compound & symmetry & method & mean Bader basin volume (P) [Å³] & mean Bader basin volume (Te) [Å³] & mean Bader basin volume (Cl) [Å³] \\
\hline
PTeCl9 & Ima2 & r2SCAN+rVV10 & 5.9 & 17.5 & 30.9 \\